First-principles data

Compound & Space group & Case & Theory & Remark & Result \\
\hline
a-Si$_{3}$N$_{4}$ with 4.3 NH$_{2}$/nm² and 4.3 NH/nm² & - & reaction [C11H19O2]* + Hf(NMe2)4 → NMe2* + [C11H19O2]Hf(NMe2)3 (Hf(NMe2)4 = tetrakis(dimethylamido)hafnium) at a full inhibitor layer of 2,2,6,6-tetramethyl-3,5-heptanedione (enol) (bound by Hthd + NH2* → C11H19O2* + NH3; 1.7 per nm²), less one molecule per cell,, surface cell area 1.16 nm², p = 10 Pa & transition-state theory on ωB97M-V//r²SCAN+rVV10 & not checked against measurements; from a constrained structure, not a true saddle; its edge-sharing tetrahedra may be unusually reactive; one patch of a glass that a learned potential made; other bonds change too; the final products' energy is unknown; the reference layer relaxed to a lower form; the slab has a lower form; with estimated vibrations & log10 of the net turnover frequency in s⁻¹ at 150 °C, neglecting competing reactions -58.4; log10 of the net turnover frequency in s⁻¹ at 250 °C, neglecting competing reactions -48.8; log10 of the net turnover frequency in s⁻¹ at 350 °C, neglecting competing reactions -42.2 \\
the aqueous cleavage of the Si-O bond of Si(OH)3-OH by H2F3⁻ & - & 3 further explicit waters, etchant at 1 mol/L, associative path & ωB97M-V/SMD//B3LYP-D4 & this method missed its lab check; the change with temperature is unreliable & largest free energy barrier at 80 °C measured from the reactants or any preceding minimum 54.8 kJ/mol; log₁₀(k$_{TST}$/s⁻¹) per bond (80 °C, [etchant] = 1 M) 4.8 \\
As-substituted 3C-SiC (F-43m, 1.56% of the Si sublattice, dopant concentration 7.6×10²⁰ cm⁻³) & - & neutral dopants on a regular lattice, r2SCAN cell of the dopant-free crystal, SOC off & TASK on r²SCAN geometries & the same calculation in HSE06 missed its lab check & calculated shift in band-gap energy when the undoped host is given as many electrons, balanced by a uniform positive background charge -0.023 eV; optical mass of the pristine host at the same free-electron density with compensating jellium 0.321 m_e; intraband plasma frequency of the pure host at equal electron doping with a homogeneous neutralizing background 1.80 eV \\
gaseous RuMe(CO)2 & - & name: dicarbonyl(methyl)ruthenium & ωB97M-V//ωB97X-D3(BJ) & not checked against measurements; unsure, as CCSD(T) disagrees & vertical electron affinity 1.52 eV; adiabatic electron affinity (EA_a) 1.76 eV \\
Mo & Im-3m & in tension along [221], other stresses relaxed & RPBE & the same calculation in r2SCAN missed its lab check; in r2SCAN an instability sets in before the peak & tensile σ$_{ideal}$ (first true-stress peak) 30.6 GPa \\
SiH$_{4}$* on m-HfO$_{2}$(001) fluorinated with 7.6 bridging F per nm² & - & molecular adsorbate, areal density 0.95 nm⁻² & r²SCAN+rVV10 & one of several forms of this termination; the surface is metastable, as it has a lower form & shortest interfacial H-Hf bond, adsorbate H to substrate Hf 2.27 Å; largest change in d(Si–H) from the free to the adsorbed molecule 0.014 Å \\
zinc-blende InP & - & chlorine substituting for phosphorus ($\mathrm{Cl_{P}}$) & HSE06 hybrid DFT & - & (2+/0) defect level above the top of the valence band 1.34 eV; (2+/0) defect level below the bottom of the conduction band 0.08 eV \\
amorphous form of InGaZnO$_{4}$ & - & O atom (bonded to 2 In and 2 Ga; to 1 In and 2 Ga without the defect; 3.77 Å from the defect) at interstitial H (charge -1; as H on metal; nearest metals Zn at 1.6 Å, Zn at 1.7 Å, In at 3.2 Å, In at 3.2 Å and Ga at 3.3 Å) & HSE06 on r²SCAN geometries & such values missed their lab check; a learned potential made the glass; usually not the lowest form at this charge & ¹⁷O quadrupole coupling C_Q (eQV_zz/h) -2.49 MHz \\
a-InGaZnO (In:Ga:Zn = 3:1:1) & - & O atom (bonded to 2 In, 1 Ga and 1 Zn; 3.20 Å from the defect) at an O vacancy (charge +2; the missing O was bonded to 2 In and 2 Zn; nearest metals Zn at 2.2 Å, Zn at 2.7 Å, In at 2.9 Å, Ga at 3.1 Å and Ga at 3.1 Å) & HSE06 on r²SCAN geometries & such values missed their lab check; a learned potential made the glass & ¹⁷O quadrupole coupling C_Q (eQV_zz/h) 3.11 MHz \\
Sc,Ta-codoped polar orthorhombic HfO$_{2}$ (Pca2₁) with 6.25% Sc and 6.25% Ta on the cation sites & - & fully relaxed at zero stress, one Hf$_{28}$Sc$_{2}$Ta$_{2}$O$_{64}$ special quasirandom structure, uniform switching path that exchanges the polar and spacer layers & r²SCAN+rVV10 & - & mean anion displacement between the two polarization states, relative to the cations 0.570 Å; Z* of an anion averaged over its travel -1.95 e \\
amorphous In-Zn oxide (In:Zn = 1:1) & - & In atom (neighbours O at 2.08, 2.12, 2.19, 2.21, 2.37 and 2.61 Å; nearest metal Zn at 2.96 Å; 5.15 Å from the defect) at an O vacancy (charge +1; the missing O was bonded to 3 In and 1 Zn; nearest metals In at 2.1 Å, In at 2.5 Å, Zn at 2.6 Å, In at 2.9 Å and Zn at 3.4 Å) & r2SCAN meta-GGA & a learned potential made the glass; it may ionize in a larger cell; this form is never the stable one in HSE06 & s-orbital spin population in the atom's PAW sphere 0.006 electrons; spin-up minus spin-down p occupancy of the atom's PAW sphere 0.004 electrons; d-orbital spin population in the atom's PAW sphere 0.001 electrons \\
a-InGaZnO (In:Ga:Zn = 2:1:1) & - & O atom (bonded to 4 In; 3.60 Å from the defect) at interstitial H (charge +1; as a hydroxyl; nearest metals Zn at 2.5 Å, In at 2.7 Å, In at 2.8 Å, In at 3.2 Å and In at 3.2 Å) & r2SCAN meta-GGA & such values missed their lab check; a learned potential made the glass & ¹⁷O quadrupole coupling C_Q (eQV_zz/h) -2.30 MHz; asymmetry η$_{Q}$ of the quadrupole coupling tensor 0.64 \\
diamond cubic Si & Fd-3m & Au on Si's site next to C on Si's site, charge 0, spin 1/2, about Cs symmetry, nucleus: Si with 4 Si at 2.35 to 2.38 Å, 5.86 Å from the atom with the most spin, mean of 2 alike & DD-PBE0 on HSE06 geometries & the isotropic part lacks core polarization & A$_{iso}$(²⁹Si) -18.5 MHz; axial component b of the ²⁹Si hyperfine tensor (A∥ = a + 2b) -3.97 MHz \\
(100)-oriented 180° domain wall in tetragonal BaTiO$_{3}$ & - & under -0.5% biaxial strain in the plane normal to the polar axis & HSE06 on r²SCAN+rVV10 geometries & not checked against measurements & calculated electronic band gap (of a single domain, on the supercell's k-mesh) 3.4 eV; calculated electronic band gap (with the walls, on the supercell's k-mesh) 3.4 eV; valence band maximum relative to that of a single domain 0.00 eV; CBO relative to a single domain -0.01 eV \\
amorphous Ga-Zn-O with Ga:Zn = 1:1 & - & O atom (neighbours Ga at 1.81 Å (which has 3 O), Zn at 1.88 Å (4 O), Zn at 1.93 Å (5 O); 2.7 Å from the defect) at an O vacancy holding one H (charge 0; as H on metal; the missing O was bonded to 2 Ga and 1 Zn; nearest metals Zn at 1.8 Å, Ga at 1.9 Å, Zn at 2.5 Å, Ga at 2.8 Å and Ga at 3.3 Å) & LAK on r²SCAN geometries & a learned potential made the glass; this form is never the stable one in HSE06 & s-orbital spin population in the atom's PAW sphere 0.006 electrons; spin-up minus spin-down p occupancy of the atom's PAW sphere 0.057 electrons \\
alpha-Al$_{2}$O$_{3}$ & - & carbon-nitrogen pair ($\mathrm{C_{Al}}$–$\mathrm{N_{O}}$), minimum-energy configuration at every charge state & DD-r²SCAN & not checked against measurements & relaxation volume in charge state 0 0.8 Å3; strain derivative of the formation energy in charge state 0 under tensile biaxial strain in the (001) plane 120 meV/%; minimum ∂E$_{form}$/∂ε over orientations, uniaxial tension along [100] with lateral relaxation, charge state 0 26 meV/%; dE_f/dε for uniaxial stress ∥ [100] (ε > 0 in tension, q = 0, max. over orientations) 54 meV/% \\
50 cation% Mg-doped layered hexagonal ZnO (buckling suppressed, dopants filling complete columns parallel to c) & - & fully relaxed Zn$_{24}$Mg$_{24}$O$_{48}$ supercell & r2SCAN meta-GGA & not checked against measurements & energy above the wurtzite phase 18.2 meV per formula unit \\
TaAs & I4$_{1}$md, No. 109 & - & r2SCAN meta-GGA & - & DOS_bulk(E$_{F}$) 0.0319 states/(eV atom) \\
dissociative electron attachment to gas-phase MnO(OH)$_{2}$ forming OH⁻ and MnO(OH) & - & - & CCSD(T)//ωB97X-D3(BJ) & not checked against measurements; some of this molecule's thresholds have a large triples correction; spin-contaminated & thermodynamic energy threshold E$_{thr}$ at 0 K 1.63 eV \\
the aqueous cleavage of the Si-Si bond of Si(OH)-Si across the dimer of a nine-atom cage cut from Si(100) and capped with H (a cluster model of silicon) by water & - & 3 further explicit waters, in pure water, direct path with no adduct & PBE0-D3(BJ)/SMD//B3LYP-D4 & this method missed its lab check & ΔG(separated reactants → reactant complex) at 25 °C 5.4 kJ/mol; ΔG(TS1) vs. separated reactants (Si-O forms, Si-Si breaks, H transfer, 25 °C) 71.8 kJ/mol; Gibbs free energy of the intermediate (bond cleaved, new group on the central atom) relative to the separated reactants at 25 °C 56.7 kJ/mol; ΔG(TS2, 2 H transfers) vs. separated reactants at 25 °C 59.3 kJ/mol; G(product complex) − G(separated reactants) at 25 °C -58.9 kJ/mol \\
bare W(110) & - & reaction HfCl4 → HfCl3* + Cl* at a full inhibitor layer of (dimethylamino)dimethyl(octyl)silane (bound by SiMe2(nOct)(NMe2) → SiC11H26N* + CH3*; 1.3 per nm²), less one molecule per cell,, 1.48 nm² cell, gas at 10 Pa & transition-state theory on optB88-vdW//r²SCAN+rVV10 & not checked against measurements; the product can fall back, so it assumes a further step that takes 1 s; with estimated vibrations & log10 of the net turnover frequency in s⁻¹ at 150 °C, neglecting competing reactions 3.0; log10 of the net turnover frequency in s⁻¹ at 250 °C, neglecting competing reactions 2.5; log10 of the net turnover frequency in s⁻¹ at 350 °C, neglecting competing reactions 2.2 \\
rock-salt Al$_{0.67}$Sc$_{0.33}$N doped with 8.33 at.% Y (cation basis) & - & σ = 0, single SQS configuration, Al$_{28}$Sc$_{16}$Y$_{4}$N$_{48}$ & DFT (PBEsol) & the same calculation in r2SCAN+rVV10 missed its lab check & energy above the wurtzite phase 54.8 meV per formula unit \\
the gas-phase dissociative ionization e⁻ + ScOCl → ScCl + O⁺ + 2 e⁻ & - & - & PBE0-D3(BJ)//ωB97X-D3(BJ) & not checked against measurements; a ground state's spin is unsure & thermodynamic energy threshold E$_{thr}$ at 0 K 20.78 eV \\
decomposition of adsorbed Ni(cyclo[CCHCHCHCH])(CH$_{2}$CHCH$_{2}$) to adsorbed Ni(CH$_{2}$CHCH$_{2}$) and adsorbed cyclo[CCHCHCHCH] on the silicon-terminated (111) surface of NiSi$_{2}$ & - & - & r²SCAN+rVV10//rev-vdW-DF2 & the same calculation in rev-vdW-DF2 missed its lab check; the barrier may be far too high, as the path may not begin at the reactant's lowest pose & activation barrier relative to the adsorbed reactant 0.77 eV \\
the reaction cyclo[C(CH2CH3)(SiI)CHCHCHCH]* → (EtCp)* + SiI* on Ni-terminated δ-Ni2Si(100) (axes b < a < c) & - & - & r²SCAN+rVV10//rev-vdW-DF2 & the same calculation in rev-vdW-DF2 missed its lab check; only an estimate, as no saddle converged & activation barrier relative to the adsorbed reactant 0.72 eV \\
α-cristobalite SiO2(101) with 4.9 single silanols per nm² & - & S atom (in C2H5S; bonded to C, and to Si of the surface; accepting an H bond from O) of the adsorbed product of the step OH* + EtSH → SEt* + H2O, coverage 0.61 per nm² & r²SCAN ΔSCF on r²SCAN+rVV10 geometries & its lab check passed, but had no case like this; the product may have lower forms & binding energy E$_{b}$ of the sulfur 2p3/2 level with respect to the vacuum level of the surface without adsorbates (calibrated to one measured line) 168.51 eV \\
shorted thin-film capacitor of wurtzite-structured Ga$_{0.67}$Sc$_{0.33}$N(0001) with Ti-terminated TiN(111) as top and bottom electrodes & - & 8 cation planes thick, ordered alloy with zigzag chains of the rarer cation, rock-salt TiN strained to fit the film, single domain, at the interface that the polarization points toward & r²SCAN+rVV10 & not checked against measurements; an interface reacted; the film reconstructed here & N$_{contacts}$/A for Sc(film)–Ti(electrode) 10.6 per nm²; shortest Sc(film)–Ti(electrode) distance 3.00 Å; average Sc(film)–Ti(electrode) bond length 3.02 Å \\
gas-phase reaction WCl5(OiPr) → WCl4(OiPr) + Cl & - & - & PBE0-D3(BJ) & - & bond dissociation energy at 298 K (as an enthalpy) 228.9 kJ/mol; ΔrS(298 K, 1 bar) 142 J/(mol K) \\
SrPt$_{2}$As$_{2}$ & P2$_{1}$/c, No. 14 & r2SCAN-optimized geometry with lattice parameters b < c < a & DFT (PBEsol) & - & Fermi velocity averaged over the Fermi surface 3.78 ×10⁵ m/s \\
the aqueous equilibrium [MoO2Cl(OH)(H2O)2] + Cl⁻ + H⁺ ⇌ [MoO2Cl2(H2O)2] + H2O & - & - & r²SCAN-D4/SMD//B3LYP-D4 with no outer waters and a literature proton hydration energy & not checked against measurements, and ωB97M-V/SMD's mean absolute error on binding constants is 8.1 log units & log10 equilibrium constant (25 °C) 4.4 \\
ZrO$_{2}$ & Pca2$_{1}$, No. 29 & boron interstitial ($\mathrm{B_{i}}$) & DD-RSH-CAM & - & d$_{NN}$(B–O) at q = +3 1.34 Å; d$_{NN}$(B–O) at q = -1 1.47 Å \\
gaseous BiOCl & - & name: chlorooxobismuth & CCSD(T)//ωB97X-D3(BJ) & not checked against measurements & vertical ionisation energy (VIE) 10.17 eV; first adiabatic ionization energy 9.75 eV; vertical electron affinity 1.65 eV; adiabatic electron affinity (EA_a) 1.99 eV; first VDE of the corresponding monoanion 2.01 eV \\